Calculated properties

rev-vdW-DF2 gives the band of the bend of OH bonded to Hf and Si (2 modes per cell) at the reacting site after the step O-H* + HfCl4 → O-HfCl3* + HCl on OH-modified Si(111) with one Si–OH bond at every surface Si atom (lateral cell size 1.2 nm²) (remark: not checked against measurements; an idealized termination; the product may have lower forms) an infrared intensity (per cell, field normal to the surface) of 130 km/mol.